HSE06 predicts that Agᵢ migration in diamond-cubic C (singly positive) (remark: r2SCAN's value in the smaller cell, where this and the later corrections are taken, differs from the larger cell's by 0.36 eV) has a barrier to long-range migration in 3D of 3.81 eV.
r2SCAN predicts that Hfᵢ migration in β-Si₃N₄ (doubly positive, unpaired electrons: 2) (remark: this method missed its lab check) has a diffusion barrier along [0 0 1] of 0.63 eV.
r2SCAN gives Naᵢ migration in ordered zinc-blende SiGe (singly positive) an E_mig for 3D diffusion of 1.10 eV.
r2SCAN on a learned potential's paths predicts that Cu migration by the interstitial mechanism in chalcopyrite CuGaSe2 [I-42d] (charge: 1, path: the easiest) has an activation barrier for hopping of 0.10 eV.